Simulation summary

compound; space group; case; method; result; measured
yttrium indium nitride Y2InN3; Immm, No. 71; -; HSE06 with spin-orbit coupling where it matters, averaged at 300 K, over all directions; HSE06 mean hole effective mass mh* 0.64 m_e; -
(10-12)-oriented Y4AsSe3 surface; P6_3/mmc, No. 194; -; DFT (PBEsol); surface energy per unit area 1.0 J/m^2; -
beryllium gallium oxide BeGa2O4; I-42d, No. 122; -; r2SCAN meta-GGA; formation energy -2.3 eV atom⁻¹; -
Cs2Cd3Te4; Ibam; temperature: 300; HSE06 hybrid DFT; "lattice thermal conductivity (LTC) along the highest-LTC direction, HSE06-BTE, 300 K 0.41 W/(m·K); average isotopically pure lattice thermal conductivity at 300 K (BTE, HSE06) 0.35 W/(m·K); four-phonon scattering rate normalized to the total rate for heat-carrying phonons at 300 K (BTE at the HSE06 level) 23.7 %; Λ at κ_cum/κL = 0.5 (HSE06 phonon BTE, 300 K) 7.7 nm; a-axis lattice thermal conductivity at 300 K (BTE, HSE06) 0.41 W/(m·K); lattice thermal conductivity along the b axis at 300 K from the Boltzmann transport equation with HSE06 0.39 W/(m·K)"; -
Cu2HgSiTe4; Pmn2_1, No. 31; -; r²SCAN+rVV10; "calculated density 6.53 g cm⁻³; E_hull (compound itself excluded from the hull) 4 meV atom⁻¹; cohesive energy (E_coh) 3.10 eV atom⁻¹"; Cu2HgSiTe4 (tetragonal, I-42m): density = 6.5416 g/cm³ (calculated from X-ray cell)
copper mercury titanium selenide Cu6HgTi2Se8; P-4m2, No. 115; temperature: 300, bands: hse06, carriers: electrons, doping: 19; AMSET without the carriers' screening of phonons (r²SCAN's bands fitted to HSE06's, with spin-orbit coupling); "thermoelectric power from AMSET for 10¹⁹ electrons/cm³ at 300 K -518 μV/K; (S²σ)_max (n-type, T = 300 K, AMSET) 0.3 μW/(cm K²); peak n-type thermoelectric power factor S²σ at 300 K along the most favorable axis, from AMSET 0.6 μW/(cm K²); ratio of the maximum n-type power factor along the best axis to the worst-axis power factor at the same carrier concentration (AMSET, 300 K) 3.7; maximum figure of merit zT under electron doping at 300 K using an assumed lattice thermal conductivity 0.01"; -
Y3SiSe2; Immm, No. 71; -; DFT (PBEsol); resistivity ρ at 300 K 19 uOhm cm; -
indium aluminum oxide InAlO3; P6_3/mmc, No. 194; temperature: 300, grain: 20; HSE06 hybrid DFT; "lattice thermal conductivity (LTC) along the highest-LTC direction, HSE06-BTE, 300 K 28.72 W/(m·K); average isotopically pure lattice thermal conductivity at 300 K (BTE, HSE06) 27.34 W/(m·K); four-phonon scattering rate normalized to the total rate for heat-carrying phonons at 300 K (BTE at the HSE06 level) 3.0 %; Λ at κ_cum/κL = 0.5 (HSE06 phonon BTE, 300 K) 93.5 nm; a-axis lattice thermal conductivity at 300 K (BTE, HSE06) 28.72 W/(m·K); lattice thermal conductivity along the b axis at 300 K from the Boltzmann transport equation with HSE06 28.72 W/(m·K)"; -
ytterbium diboride (YbB2); P6/mmm, No. 191; -; r2SCAN meta-GGA; formation energy -0.5 eV atom⁻¹; -
KB15N15(N3); Pm, No. 6; -; r²SCAN+rVV10; formation energy -1.3 eV atom⁻¹; -
Tb11CdAuGe8Si3O42; P-3m1; -; r2SCAN meta-GGA; "calculated density 7.73 g cm⁻³; E_hull (compound itself excluded from the hull) 52 meV atom⁻¹"; -
Sm-Pd-Ag compound SmPd5Ag4; P-4m2, No. 115; -; r2SCAN meta-GGA; minimum over directions of the r2SCAN phonon-limited resistivity ρ at 300 K 6.84 uOhm cm; -